First-principles data

| formula | space group | method | tuned short-range exact-exchange admixture [%] | mean-square spread of the Wannier orbital chosen for optimal tuning [Å²] |
|---|---|---|---|---|
| tetragonal SbB5As4O20 | #82 | an optimally tuned hybrid (PBE-based) | 30.5 | 1.69 |
| tetragonal Cd2LaSbO6 | #86 | an optimally tuned hybrid (PBE-based) | 22.9 | 1.11 |